Relaxed structures from a DFT study of Sc on Zr's site next to a vacancy of O in ZrO2 (P21/c); on the O site with 3 Zr at a mean 2.09 Å

They can include metastable forms, forms that only their symmetry keeps from distorting, and reference structures, such as a clean host or a free molecule. Many lattices were held, and may come from another functional. Learned potentials proposed many of the starting structures, and made any amorphous part.

A supercell with the defect (95 O, 1 Sc and 47 Zr atoms, net moment 1 μB), relaxed in HSE06:
143
Lattice="-4.2917 -10.4497 -5.2508 4.2917 -10.4497 5.2508 -11.1685 5.2249 5.2802" pbc="T T T"
Zr -3.409 -10.226 -3.751
O -4.957 -9.117 -2.749
O -4.489 -11.798 -2.492
O -4.495 -6.575 -2.499
O -2.624 -9.543 -1.853
O -2.615 -14.778 -1.831
O -7.771 -9.566 -1.83
O -2.593 -4.255 -1.848
Zr -6.057 -10.669 -1.522
Zr -6.079 -5.472 -1.529
Zr -3.808 -13.288 -1.084
Zr -8.976 -8.07 -1.089
Zr -3.813 -8.061 -1.098
O -2.093 -17.398 -0.798
O -7.252 -12.164 -0.793
O -2.11 -12.155 -0.781
O -12.439 -6.919 -0.761
O -7.267 -6.949 -0.78
O -2.116 -6.921 -0.778
O -0.192 -19.588 -0.108
O -5.378 -14.408 -0.114
O -0.229 -14.391 -0.126
O -10.545 -9.178 -0.105
O -5.38 -9.184 -0.121
O -0.228 -9.174 -0.125
O -10.53 -3.954 -0.104
O -5.391 -3.973 -0.116
O -0.246 -3.956 -0.12
O -4.928 -11.72 0.136
O -10.091 -6.498 0.144
O -4.932 -6.499 0.132
O -3.047 -13.961 0.798
O -8.2 -8.745 0.793
O -3.045 -8.74 0.792
O -13.334 -3.525 0.814
O -8.198 -3.517 0.806
O -3.047 -3.48 0.751
Zr -1.326 -18.073 1.092
Zr -6.495 -12.84 1.113
Zr -1.339 -12.836 1.101
Zr -11.663 -7.61 1.125
Zr -6.494 -7.617 1.113
Zr -1.33 -7.625 1.106
Zr -11.646 -2.387 1.13
Zr -6.504 -2.384 1.125
Zr -1.325 -2.429 1.155
Zr -4.248 -15.456 1.535
Zr 0.915 -15.443 1.518
Zr -9.401 -10.223 1.545
Zr -4.246 -10.229 1.535
Zr -9.403 -5.004 1.546
Zr -4.237 -5.005 1.535
Zr 0.918 -5.01 1.524
Zr -4.24 0.219 1.527
Zr 0.934 -10.251 1.568
O -2.536 -16.573 1.836
O -2.538 -11.349 1.847
O -2.532 -6.12 1.839
O -2.523 -0.901 1.792
O -7.693 -11.352 1.855
O -12.87 -6.127 1.859
O -7.701 -6.14 1.862
O -7.698 -0.898 1.859
O -5.809 -14.328 2.516
O -0.671 -14.35 2.502
O -10.968 -9.103 2.524
O -5.809 -9.101 2.513
O -0.657 -9.123 2.505
O -10.962 -3.882 2.528
O -5.803 -3.881 2.51
O -0.652 -3.896 2.518
O -5.812 1.342 2.517
O -5.356 -17.019 2.768
O -10.509 -11.786 2.772
O -5.359 -11.788 2.769
O -0.212 -11.814 2.772
O -10.528 -6.559 2.775
O -5.355 -6.56 2.758
O -0.205 -6.581 2.755
O -10.517 -1.342 2.782
O -5.364 -1.339 2.762
O -8.618 -14.761 3.428
O -3.481 -14.779 3.427
O -8.623 -9.528 3.421
O -3.48 -9.549 3.427
O -8.626 -4.315 3.427
O -3.463 -4.313 3.404
O -8.644 0.912 3.44
O 1.651 -9.598 3.464
Zr -6.925 -15.895 3.746
Zr -6.924 -10.667 3.747
Zr -1.774 -10.668 3.737
Zr -1.765 -5.46 3.74
Zr -6.923 -5.444 3.744
Zr -6.936 -0.217 3.747
Zr -12.071 -10.669 3.755
Zr -12.086 -5.438 3.754
Zr -12.078 -0.222 3.759
Zr 0.395 -13.33 4.148
Zr -9.823 -13.28 4.18
Zr -4.678 -13.285 4.166
Zr -9.83 -8.051 4.179
Zr -4.681 -8.058 4.168
Zr 0.495 -8.082 4.154
Zr -9.832 -2.843 4.182
Zr -4.673 -2.833 4.162
Zr -9.861 2.416 4.162
O -2.965 -12.165 4.48
O -8.123 -12.142 4.5
O -8.144 -6.897 4.521
O -2.972 -6.937 4.473
O -8.127 -1.712 4.491
O -6.239 -9.18 5.146
O -1.088 -9.19 5.139
O -6.238 -3.954 5.142
O -10.936 -11.695 5.401
O -5.785 -11.72 5.401
O -0.627 -11.734 5.383
O -10.946 -6.492 5.416
O -5.792 -6.493 5.382
O -0.639 -6.496 5.387
O -10.939 -1.272 5.408
O -5.788 -1.268 5.39
O -11.096 3.948 5.357
O -9.05 -8.761 6.042
O -3.902 -3.513 6.042
O -3.908 -8.736 6.056
O 1.236 -8.719 6.063
O -9.045 -3.544 6.079
O -9.09 1.731 6.069
Zr -7.359 -7.597 6.4
Zr -2.196 -7.617 6.366
Zr -7.346 -2.39 6.374
Zr -5.113 -10.218 6.799
Zr -5.102 -5.013 6.797
O -8.564 -11.354 7.133
O -3.384 -6.119 7.1
O -8.548 -0.898 7.109
O -8.603 -6.227 7.23
O -6.682 -9.106 7.781
O -6.657 -3.871 7.771
O -6.172 -6.563 7.993
Sc -7.706 -5.335 8.942
